[ωB97M-V//ωB97X-D3(BJ)] gaseous SnMe3(OiPr), name: isopropoxotrimethyltin (remark: the ion is at best metastable): proportion of Sn 5p character in the extra electron's orbital in the optimised anion structure = 39 %, proportion of Sn 5s character in the extra electron's orbital in the optimised anion structure = 19 %, proportion of C 2p character in the extra electron's orbital in the optimised anion structure = 14 %, proportion of O 2p character in the extra electron's orbital in the optimised anion structure = 12 %, proportion of H 1s character in the extra electron's orbital in the optimised anion structure = 6 %, proportion of C 2s character in the extra electron's orbital in the optimised anion structure = 4 %
[ωB97M-V//ωB97X-D3(BJ)] gaseous SnMe2Et, name: ethyldimethyltin: proportion of Sn 5p character in the extra electron's orbital in the optimised anion structure = 53 %, proportion of Sn 5s character in the extra electron's orbital in the optimised anion structure = 22 %, proportion of C 2p character in the extra electron's orbital in the optimised anion structure = 14 %, proportion of H 1s character in the extra electron's orbital in the optimised anion structure = 6 %, RMS orbital radius of the additional electron in the relaxed negative ion = 2.1 Å
[ωB97M-V//ωB97X-D3(BJ)] gaseous SnH3(SMe), name: trihydrido(methanethiolato)tin: proportion of Sn 5p character in the extra electron's orbital in the optimised anion structure = 38 %, proportion of S 3p character in the extra electron's orbital in the optimised anion structure = 26 %, proportion of Sn 5s character in the extra electron's orbital in the optimised anion structure = 16 %, proportion of H 1s character in the extra electron's orbital in the optimised anion structure = 14 %, RMS orbital radius of the additional electron in the relaxed negative ion = 2.4 Å
[ωB97M-V//ωB97X-D3(BJ)] gaseous SnMe3(NH2), name: amidotrimethyltin (remark: the ion is at best metastable): proportion of Sn 5p character in the extra electron's orbital in the optimised anion structure = 35 %, proportion of Sn 5s character in the extra electron's orbital in the optimised anion structure = 16 %, proportion of N 2p character in the extra electron's orbital in the optimised anion structure = 16 %, proportion of C 2p character in the extra electron's orbital in the optimised anion structure = 9 %, proportion of H 1s character in the extra electron's orbital in the optimised anion structure = 6 %, proportion of C 2s character in the extra electron's orbital in the optimised anion structure = 4 %
[ωB97M-V//ωB97X-D3(BJ)] gaseous SnMe(OMe)3, name: trimethoxo(methyl)tin: proportion of Sn 5p character in the extra electron's orbital in the optimised anion structure = 33 %, proportion of O 2p character in the extra electron's orbital in the optimised anion structure = 27 %, proportion of Sn 5s character in the extra electron's orbital in the optimised anion structure = 24 %, proportion of C 2p character in the extra electron's orbital in the optimised anion structure = 6 %, RMS orbital radius of the additional electron in the relaxed negative ion = 2.0 Å
[ωB97M-V//ωB97X-D3(BJ)] gaseous SnMe3(NMe2), name: (dimethylamido)trimethyltin (remark: the ion is at best metastable): proportion of Sn 5p character in the extra electron's orbital in the optimised anion structure = 36 %, proportion of Sn 5s character in the extra electron's orbital in the optimised anion structure = 17 %, proportion of N 2p character in the extra electron's orbital in the optimised anion structure = 15 %, proportion of C 2p character in the extra electron's orbital in the optimised anion structure = 13 %, proportion of H 1s character in the extra electron's orbital in the optimised anion structure = 6 %, proportion of C 2s character in the extra electron's orbital in the optimised anion structure = 4 %
[ωB97M-V//ωB97X-D3(BJ)] gaseous SnEt, name: ethyltin: proportion of Sn 5p character in the extra electron's orbital in the optimised anion structure = 98 %, RMS orbital radius of the additional electron in the relaxed negative ion = 2.2 Å
[ωB97M-V//ωB97X-D3(BJ)] gaseous SnMeCl2, name: dichloro(methyl)tin: proportion of Sn 5p character in the extra electron's orbital in the optimised anion structure = 34 %, proportion of Sn 5s character in the extra electron's orbital in the optimised anion structure = 25 %, proportion of C 2p character in the extra electron's orbital in the optimised anion structure = 17 %, proportion of Cl 3p character in the extra electron's orbital in the optimised anion structure = 17 %, RMS orbital radius of the additional electron in the relaxed negative ion = 2.1 Å
[ωB97M-V//ωB97X-D3(BJ)] gaseous Sn(vinyl)3, name: trivinyltin: proportion of Sn 5p character in the extra electron's orbital in the optimised anion structure = 52 %, proportion of Sn 5s character in the extra electron's orbital in the optimised anion structure = 23 %, proportion of C 2p character in the extra electron's orbital in the optimised anion structure = 14 %, proportion of H 1s character in the extra electron's orbital in the optimised anion structure = 6 %, RMS orbital radius of the additional electron in the relaxed negative ion = 2.1 Å
[ωB97M-V//ωB97X-D3(BJ)] gaseous SnF(NH2)3, name: triamidofluorotin: proportion of Sn 5p character in the extra electron's orbital in the optimised anion structure = 28 %, proportion of N 2p character in the extra electron's orbital in the optimised anion structure = 27 %, proportion of Sn 5s character in the extra electron's orbital in the optimised anion structure = 26 %, proportion of F 2p character in the extra electron's orbital in the optimised anion structure = 7 %, fraction of the relaxed anion's excess-electron orbital outside the occupied free-atom shells = 6 %, RMS orbital radius of the additional electron in the relaxed negative ion = 2.1 Å
[ωB97M-V//ωB97X-D3(BJ)] gaseous SnCl, name: tin monochloride: proportion of Sn 5p character in the extra electron's orbital in the optimised anion structure = 94 %, proportion of Cl 3p character in the extra electron's orbital in the optimised anion structure = 5 %, RMS orbital radius of the additional electron in the relaxed negative ion = 2.1 Å
[ωB97M-V//ωB97X-D3(BJ)] gaseous Sn(NH2), name: amidotin: proportion of Sn 5p character in the extra electron's orbital in the optimised anion structure = 91 %, proportion of N 2p character in the extra electron's orbital in the optimised anion structure = 6 %, RMS orbital radius of the additional electron in the relaxed negative ion = 2.3 Å